According to HSE, Mg₂ZnS₃ (P6₃/mcm) has a calculated smallest direct gap of 3.303 eV. At the evGW@r²SCAN level, RbLiHfF6 (P312) shows a calculated band gap of 12.60 eV. According to HSE, NaAgGa₂S₄ (I-4) (remark: without LO-TO splitting) has a top optical phonon of 366 cm-1. At the GGA-PBEsol level, NbW2TiC4 (Cmm2) (remark: without LO-TO splitting) shows a top optical phonon of 641 cm-1. According to GGA-PBEsol, Ba₂LuO₃Br (P4/nmm) has a bulk modulus of 63 GPa. According to GGA-PBEsol, CuGeF₆ (P-1) has an energy of formation of -2.07 eV/atom. At the GGA-PBEsol level, BaPdAlGa (R3m) shows a lowest optical phonon at the zone centre (negative if imaginary) of 67.55 cm⁻¹. According to BEEF-vdW, ordered CdGe₀.₅Si₀.₅As₂ (I-42m) has a volume of 26.3 Å³/atom. According to r²SCAN, Cd₄SbAsBr₂ (I-4) (lattice fixed to that of Cd₄SbAsI₂) (remark: without LO-TO splitting) has a top optical phonon of 216 cm-1. At the HSE level, NiAg₃ (P4/mmm) shows a volume of 15.8 Å³/atom. At the r²SCAN level, PtPd₂Cd (P4/mmm) shows a density of 13.49 g/cm³, a mean distance to the nearest neighbour of 2.806 Å, a lattice constant a of 4.074 Å, a lattice constant c of 3.858 Å and a mean distance from the Cd site to its 12 nearest neighbours of 2.831 Å. At the HSE12s level, BaMg2Ag2 (I4/mmm) (remark: without LO-TO splitting) shows a top optical phonon of 203 cm-1. According to r²SCAN, AgGa3As2Te2 (P-4m2) (remark: doubtful: the gap is so narrow that the bands may be inverted) has a mean electron mass of 0.04 m_e. According to r²SCAN+rVV10, CoAuP (P4/nmm) has a volume of 13.8 Å³/atom. According to SevenNet-0 (machine-learned potential), Ga4PN2Sb (Pm) (remark: doubtful: it relaxed to a cell whose proportions differ from the given one's by over 8%) has an energy of formation of -0.07 eV/atom. At the HSE level, In₆N₃PAs₂ (P31m) (at 8 GPa) shows a calculated band gap of 0.00 eV.